{"compound": "Zr2Hf2S5Te3", "space_group": "No. 1", "system": "neutral S vacancy (site 2 of 5), 24 atoms/cell", "method": "DFT-LDA", "density of states within about 0.4 eV of the Fermi level [states/eV per atom]": 0.445}
{"compound": "Y2RuAgC", "space_group": "P4/mmm", "system": "S substituting for C, 1 in 6", "method": "DFT (r2SCAN)", "lattice constant a [Å]": 5.027, "lattice constant c [Å]": 3.942, "mean distance from the doped site to its 2 nearest neighbours [Å]": 2.230, "change in volume per atom [%]": 3.350}
{"compound": "Ru2SrP2", "space_group": "No. 139", "system": "Pd substitutional on Ru, on 1 of 10 sublattice sites", "method": "PET-OMat-S (machine-learned potential)", "substitution energy [eV]": 0.3}
{"compound": "GaIn4P4As", "space_group": "No. 44", "system": "(010) slab, d_slab = 6.2 Å", "method": "DFT (r2SCAN)", "remark": "doubtful: it includes the strain energy of another functional's geometry", "surface energy [J/m²]": 0.8}
{"compound": "Sn2Pd2Y", "space_group": "No. 129", "system": "(100) slab, d_slab = 4.4 Å", "method": "hybrid DFT (HSE06)", "remark": "doubtful: it includes the strain energy of another functional's geometry", "surface energy [J/m²]": 0.9}
{"compound": "chalcopyrite MgSiAs2", "system": "Y substitutional on Mg, on 1 of 16 sublattice sites", "method": "AM05", "remark": "doubtful", "net spin moment of the cell [μB]": 0.498, "largest spin moment on one atom [μB]": 0.128}
{"compound": "ZrSnGe2O7", "space_group": "No. 5", "system": "neutral O vacancy (site 3 of 4), 33 atoms/cell", "method": "DFT (r2SCAN)", "computed widest gap near the Fermi level [eV]": 2.912, "computed gap between filled and empty levels [eV]": 2.912}
{"compound": "SrLa4", "space_group": "I4/mmm", "method": "DFT (PBEsol)", "density of states within about 0.4 eV of the Fermi level [states/eV per atom]": 1.556}
{"compound": "Al4Pt2Ru", "space_group": "No. 166", "system": "(10-11) slab, d_slab = 10.8 Å", "method": "DFT (PBEsol)", "surface energy [J/m²]": 2.0}
{"compound": "AlZn3Pd4Sr2", "space_group": "No. 115", "method": "r2SCAN+rVV10", "density of states within about 0.4 eV of the Fermi level [states/eV per atom]": 0.346}
{"compound": "W2Ta5", "space_group": "No. 166", "method": "PET-OMAD-S (machine-learned potential)", "formation energy [eV per atom]": 0.0}
{"compound": "Cs3PS3", "space_group": "R3m", "system": "neutral P-on-S antisite, 28-atom cell", "method": "r2SCAN+rVV10", "net spin moment of the cell [μB]": 1, "largest spin moment on one atom [μB]": 0.177}
{"compound": "Ba2SnSiS6", "space_group": "C2", "method": "hybrid DFT (HSE06)", "onset of strong absorption (10 per μm) [eV]": 4.059, "reflectance at 589 nm [%]": 14.88, "refractive index at 589 nm": 2.256, "extinction coefficient at 589 nm": 0.000, "refractive index at 193 nm": 2.614, "extinction coefficient at 193 nm": 1.197}
{"compound": "Nb4Ta2CN5", "space_group": "No. 12", "system": "(100) slab, d_slab = 5.6 Å", "method": "MS-B86bl", "remark": "doubtful: it includes the strain energy of another functional's geometry", "surface energy [J/m²]": 2.3}
{"compound": "InAg2Au3", "space_group": "No. 187", "system": "(11-20) slab, d_slab = 7.4 Å", "method": "hybrid DFT (HSE06)", "computed band gap [eV]": 0.0}
{"compound": "Ga3CuAu4La2", "space_group": "No. 115", "method": "PET-OMAD-S (machine-learned potential)", "formation energy [eV per atom]": -0.6}
{"compound": "FeSi-type AlPt", "system": "Cu substitutional on Pt, on 1 of 16 sublattice sites", "method": "hybrid DFT (HSE06)", "substitution energy [eV]": 1.6}
{"compound": "Cd2BaRb2S4", "space_group": "No. 12", "method": "DFT (r2SCAN)", "remark": "doubtful", "hole mass (harmonic mean over directions) [m_e]": 1.373}
{"compound": "Zn3Ni2Sr", "space_group": "No. 191", "method": "mBEEF", "density of states within about 0.4 eV of the Fermi level [states/eV per atom]": 0.473}
{"compound": "InTa3", "space_group": "No. 123", "system": "(110) slab, d_slab = 12.1 Å", "method": "hybrid DFT (HSE06)", "density of states within about 0.2 eV of the Fermi level [states/eV per atom]": 0.501}
{"compound": "Hf2TiS6", "space_group": "No. 162", "system": "ultrathin sheet, 2 ML", "method": "DFT (r2SCAN)", "ionization potential [eV]": 6.5}
{"compound": "PdTe2", "space_group": "No. 62", "system": "Se substitutional on Te (site 2 of 2), on 1 of 16 sublattice sites", "method": "DFT (r2SCAN)", "lattice constant a [Å]": 14.08, "lattice constant b [Å]": 4.057, "lattice constant c [Å]": 5.267, "mean distance from the doped site to its 3 nearest neighbours [Å]": 2.653, "change in volume per atom [%]": -1.161}
{"compound": "Ga2In2PAs3", "space_group": "No. 6", "system": "Si substitutional on As (site 6 of 6), on 1 of 12 sublattice sites", "method": "hybrid DFT (HSE06)", "computed widest gap near the Fermi level [eV]": 0.559, "computed gap between filled and empty levels [eV]": 0.000}
{"compound": "YLaNa2Se4", "space_group": "No. 10", "system": "Sb substitutional on Se (next to 1 La, 3 Na and 2 Y), on 1 of 16 sublattice sites", "method": "MS1", "net spin moment of the cell [μB]": 1, "largest spin moment on one atom [μB]": 0.269}